DFT results

H-terminated Ge(100)-(2×1) (one H per dimer atom) vs. a-Al2O3 (7.2 OH/nm²), initial uptake of SiH2Cl2 with no inhibitor, 10 Pa precursor partial pressure
functional: transition-state theory on r2SCAN+rVV10 (no better than guessing on published processes)
remark: this method missed its lab check on sticking probabilities; first steps on ideal surfaces, not a film's selectivity; one patch of a glass that a learned potential made; the limits are for a further step that takes 1 s or no time; the slab has a lower form; this approach missed its lab check on selectivity; uptake on Al2O3 may be too high
log10 relative uptake rate (H-terminated Ge vs. Al2O3, 400 °C, lower limit): -14.0
log10 relative uptake rate (H-terminated Ge vs. Al2O3, 500 °C, lower limit): -12.5
log10 relative uptake rate (H-terminated Ge vs. Al2O3, 600 °C, lower limit): -11.2
upper bound on log10 of the ratio of the uptake rate on H-terminated Ge to that on Al2O3 at 400 °C: -12.0
upper bound on log10 of the ratio of the uptake rate on H-terminated Ge to that on Al2O3 at 500 °C: -10.7
upper bound on log10 of the ratio of the uptake rate on H-terminated Ge to that on Al2O3 at 600 °C: -9.6